{"formula": "AuGe7V16O48", "sg": "P1", "xc": "r2SCAN+U, from the elastic constants", "longitudinal sound velocity vl (polycrystalline average) [km s⁻¹]": 7.49, "polycrystalline transverse sound velocity [km s⁻¹]": 3.96, "ΘD (elastic) [K]": 591}
{"formula": "BaCuAs", "sg": "P63/mmc", "xc": "r2SCAN+rVV10, from the elastic constants", "longitudinal sound velocity vl (polycrystalline average) [km s⁻¹]": 4.26, "polycrystalline transverse sound velocity [km s⁻¹]": 2.52, "ΘD (elastic) [K]": 284}
{"formula": "SbAs3O6", "sg": "P212121", "xc": "r2SCAN+rVV10, from the elastic constants", "longitudinal sound velocity vl (polycrystalline average) [km s⁻¹]": 3.45, "polycrystalline transverse sound velocity [km s⁻¹]": 2.14, "ΘD (elastic) [K]": 264}
{"formula": "ZnAl31As31Po", "sg": "R3m", "xc": "r2SCAN, from the elastic constants", "longitudinal sound velocity vl (polycrystalline average) [km s⁻¹]": 5.86, "polycrystalline transverse sound velocity [km s⁻¹]": 3.36, "ΘD (elastic) [K]": 387}
{"formula": "ordered Ta0.5Nb0.5V8N9", "sg": "P-6m2", "xc": "PBEsol, from the elastic constants", "longitudinal sound velocity vl (polycrystalline average) [km s⁻¹]": 9.98, "polycrystalline transverse sound velocity [km s⁻¹]": 6.10, "ΘD (elastic) [K]": 973}
{"formula": "Sc4Zr9S24", "sg": "C2/m", "xc": "r2SCAN+rVV10, from the elastic constants", "longitudinal sound velocity vl (polycrystalline average) [km s⁻¹]": 4.65, "polycrystalline transverse sound velocity [km s⁻¹]": 2.73, "ΘD (elastic) [K]": 288}
{"formula": "Co8OsO4(SO4)7", "sg": "Pm", "xc": "r2SCAN+U, from the elastic constants", "longitudinal sound velocity vl (polycrystalline average) [km s⁻¹]": 5.61, "polycrystalline transverse sound velocity [km s⁻¹]": 3.13, "ΘD (elastic) [K]": 458}
{"formula": "Nb6AgBi", "sg": "Cmcm", "xc": "r2SCAN, from the elastic constants", "longitudinal sound velocity vl (polycrystalline average) [km s⁻¹]": 4.01, "polycrystalline transverse sound velocity [km s⁻¹]": 1.67, "ΘD (elastic) [K]": 195}
{"formula": "Rb2HgSe2", "sg": "C2/m", "xc": "r2SCAN+rVV10, from the elastic constants", "longitudinal sound velocity vl (polycrystalline average) [km s⁻¹]": 1.98, "polycrystalline transverse sound velocity [km s⁻¹]": 1.02, "ΘD (elastic) [K]": 91}
{"formula": "AsF5", "sg": "P63/mmc", "xc": "rev-vdW-DF2, from the elastic constants", "longitudinal sound velocity vl (polycrystalline average) [km s⁻¹]": 2.22, "polycrystalline transverse sound velocity [km s⁻¹]": 1.19, "ΘD (elastic) [K]": 154}